DFT results

| compound | case | functional | remark | initial-state contribution to the Zn 1s binding energy shift from the average over Zn atoms in the defect-free film [eV] | initial-state Zn 1s core-level binding energy shift relative to the same atom in the defect-free structure [eV] |
|---|---|---|---|---|---|
| low-density amorphous structure of InGaZnO4 at 4.75 grams per cubic centimetre | Zn atom (neighbours O at 1.90, 1.91 and 1.97 Å; H at 1.78 Å; nearest metal Zn at 2.78 Å; 1.78 Å from the defect) at an O vacancy holding one H (charge +1; as H on metal; the missing O was bonded to 1 In and 3 Zn; nearest metals Zn at 1.9 Å, In at 1.9 Å, Zn at 2.0 Å, Zn at 3.1 Å and Zn at 3.2 Å) | r2SCAN | not checked against measurements; a learned potential made the glass; without the cell's charged background, about 0.2 eV higher per unit of positive charge; with the core hole its sign may differ | 0.34 | 0.75 |
| amorphous indium gallium zinc oxide with an atomic ratio of In:Ga:Zn = 1:3:6 | Zn atom (bonded to 4 O; 2.70 Å from the defect) at an O vacancy holding one H (charge +1; as H on metal; the missing O was bonded to 1 Ga and 3 Zn; nearest metals Ga at 1.7 Å, Zn at 2.1 Å, Zn at 2.4 Å, Zn at 2.8 Å and Zn at 3.3 Å) | r2SCAN | not checked against measurements; a learned potential made the glass; without the cell's charged background, about 0.2 eV higher per unit of positive charge; with the core hole its sign may differ | 0.05 | 0.32 |